Computed values

Ba2P2S6 [P21/c], (100) surface, top layer S, then S and Ba; r2SCAN+rVV10; outer atoms move out from slab middle (S): -0.06 Å
zincblende MgS, (100) surface, top layer a half-occupied layer of Mg, then S; r2SCAN; outer atoms move out from slab middle (Mg): -0.94 Å
Gd4GeO8 [Pnma], (100) surface, top layer 2 O, then Gd and Ge; r2SCAN; outer atoms move out from slab middle (O): 0.00 Å
SmCuS2 [P21/c], (010) surface, top layer Sm, then S; r2SCAN; outer atoms move out from slab middle (Sm): -0.47 Å
AuPO4 [C2/c], (001) surface, top layer a half-occupied layer of Au, then O; r2SCAN; outer atoms move out from slab middle (Au): -0.47 Å
calcite-type GaBO3 [R-3c], (10-11) surface, ending in half a plane of BO over O; r2SCAN; outer atoms move out from slab middle (B): -0.46 Å; outer atoms move out from slab middle (O): 0.06 Å
Ba3B2N4 [P212121], (102) surface, top layer a half-occupied layer of N, then a half-occupied layer of Ba, a half-occupied layer of N and N; r2SCAN; outer atoms move out from slab middle (N): -0.34 Å
NbCuGa2 [P4/mmm], (001) surface, top layer a half-occupied layer of Ga, then NbCu; r2SCAN; outer atoms move out from slab middle (Ga): -0.17 Å
Ca4FeN4 [Ibca], (101) surface, top layer a half-occupied layer of N, then CaN; r2SCAN; outer atoms move out from slab middle (N): 0.06 Å
Rb2CuBr2Cl2 [Cmce], (100) surface, top layer Br, then Rb; r2SCAN+rVV10; outer atoms move out from slab middle (Br): 0.01 Å
Ca3SeS2 [P-3m1], (10-11) surface, top layer a half-occupied layer of Se, then Ca; r2SCAN; outer atoms move out from slab middle (Se): 0.21 Å
laurionite-type Ba(OH)I, (101) surface, top layer I, then H; r2SCAN+rVV10; outer atoms move out from slab middle (I): 0.04 Å
huntite-type NdFe3(BO3)4, (01-12) surface, top layer a half-occupied layer of O, then FeB, a half-occupied layer of O and O; r2SCAN+U; outer atoms move out from slab middle (O): -0.30 Å
Y6Co2Ga [Immm], (011) surface, ending in half a plane of Ga over Y; r2SCAN; outer atoms move out from slab middle (Ga): -0.62 Å
Hf6N5 [C2/m], (10-1) surface, top layer Hf6N5, then Hf6N5; r2SCAN; outer atoms move out from slab middle (Hf): -0.10 Å; outer atoms move out from slab middle (N): 0.08 Å
HfSe3 [P21/m], (10-1) surface, ending in Se over 2 Se; r2SCAN+rVV10; outer atoms move out from slab middle (Se): 0.03 Å